First-principles data

RuAl (ruthenium aluminide) in Pm-3m, Ru vacancy at the antiphase boundary on (110), shift vector 1/2[1-11], laterally offset from the ideal fault structure
functional: r2SCAN meta-GGA
remark: not checked against measurements
E_seg at the site nearest the fault plane, negative for binding: 0.485 eV
minimum segregation energy among sites near the fault, negative if attractive: 0.002 eV

AlN (aluminum nitride) in P63mc, B substituting for Al at the I2 intrinsic stacking fault on (0001), charge state 0
functional: HSE06 on r2SCAN geometries
remark: not checked against measurements
E_seg at the site nearest the fault plane, negative for binding: 0.090 eV
minimum segregation energy among sites near the fault, negative if attractive: -0.004 eV

Ru (ruthenium) in P63/mmc, C interstitial at the (10-11) coherent twin boundary
functional: RPBE on r2SCAN geometries
remark: not checked against measurements
segregation energy at the lowest-energy site in the fault (negative = bound): -0.356 eV

SiC (silicon carbide) in P63mc, substitutional P on the Si site at the (4,1) stacking fault on the (0001) plane, 4H polytype, Zhdanov symbol read towards the Si-terminated face, charge state q = +1
functional: PBEsol on rescaled r2SCAN geometries (VASP)
remark: not checked against measurements; uncertain by about 0.005 eV from the potential step across the fault
energy change on moving the guest from a bulk cubic site on its lower-energy side of the polar fault to the site nearest the fault plane (negative if bound): 0.098 eV
energy change on moving the guest from a bulk cubic site on its lower-energy side of the polar fault to the lowest-energy site near the fault (negative if bound): -0.003 eV

Sb in place of one Si atom in the top plane of the Co/Si-terminated CoSi(100) surface
functional: BEEF-vdW on rescaled rev-vdW-DF2 geometries
remark: the same calculation in rev-vdW-DF2 missed its lab check on pure metals
energy change on moving the impurity to this site from an equivalent site 4.4 Å below the surface: -2.79 eV

Cu in Fm-3m, Ca on Cu's site at the coherent twin boundary on (111)
functional: r2SCAN meta-GGA
remark: not checked against measurements
E_seg at the site nearest the fault plane, negative for binding: -0.039 eV

GaN (gallium nitride) in P63mc, Si_Ga at the (0001) extrinsic stacking fault, charge state +1
functional: HSE06 on r2SCAN geometries
remark: not checked against measurements
dopant segregation energy at the site closest to the fault plane, taken from the side of the polar fault with the lower dopant energy, negative values meaning segregation is favored: 0.092 eV
dopant segregation energy at the most favorable site near the fault, taken from the side of the polar fault with the lower dopant energy, negative values meaning segregation is favored: 0.000 eV

Ge (germanium) in Fd-3m, Ga_Ge at the (111) CTB, charge state -1
functional: HSE06 on r2SCAN geometries (VASP)
remark: not checked against measurements
E_seg at the site nearest the fault plane, negative for binding: 0.010 eV
minimum segregation energy among sites near the fault, negative if attractive: 0.001 eV

Al3Sc (scandium trialuminide) in Pm-3m, Hf_Al at the (111) SISF, rigid-body shift (1/3)[-1-12]
functional: PBEsol on r2SCAN geometries
remark: not checked against measurements
E_seg at the site nearest the fault plane, negative for binding: -0.139 eV
minimum segregation energy among sites near the fault, negative if attractive: -0.213 eV

Au (gold) in Fm-3m, Al_Au at the unstable stacking fault along the 1/6[11-2] slip path on (111)
functional: PBEsol on r2SCAN geometries
remark: not checked against measurements
E_seg at the site nearest the fault plane, negative for binding: -0.027 eV

Ir (iridium) in Fm-3m, Si_Ir at the (111) CTB
functional: PBEsol on r2SCAN geometries
remark: not checked against measurements
E_seg at the site nearest the fault plane, negative for binding: -0.099 eV
minimum segregation energy among sites near the fault, negative if attractive: -0.103 eV

Nb (niobium) in Im-3m, H interstitial at the (112) coherent twin boundary, after in-plane rigid-body translation from the ideal configuration
functional: r2SCAN meta-GGA
remark: not checked against measurements; the reference site may not be converged
segregation energy at the lowest-energy site in the fault (negative = bound): 0.048 eV
minimum segregation energy among sites near the fault, negative if attractive: 0.027 eV

AlAs in F-43m, Zn on Al's site at the antiphase boundary on (110), after sliding sideways from the ideal structure, charge -1
functional: PBEsol on r2SCAN geometries
remark: not checked against measurements; the reference site may not be converged
E_seg at the site nearest the fault plane, negative for binding: 0.030 eV
minimum segregation energy among sites near the fault, negative if attractive: -0.057 eV